| formula | case | functional | remark | adsorbate-induced VL shift vs. the surface before adsorption [eV] |
|---|---|---|---|---|
| α-cristobalite SiO2(101) with 4.9 single silanols per nm² | intact adsorbed InCl3, coverage 0.61 per nm² | r2SCAN on r2SCAN+rVV10 geometries | - | 0.38 |
| hydroxylated α-Al₂O₃(0001) surface with 15.3 bridging OH groups per nm² | intact adsorbed MgCp2, areal coverage of 0.73 per square nanometer | r2SCAN on r2SCAN+rVV10 geometries | partly dissociated, with a bond stretched by over 18% | 1.41 |
| aminated monoclinic HfO2(001), with 3.8 bridging NH2 and 3.8 bridging OH per nm² | adsorbed product of the step N-H* + HfCl4 → N-HfCl3* + HCl, coverage 0.95 per nm² | r2SCAN on r2SCAN+rVV10 geometries | the surface is metastable, as it has a lower form; the product may have lower forms | 1.44 |
| bare Si(100), with buckled dimers (p(2×2)) | intact adsorbed HCHO, coverage 0.85 per nm² | r2SCAN on r2SCAN+rVV10 geometries | - | -0.09 |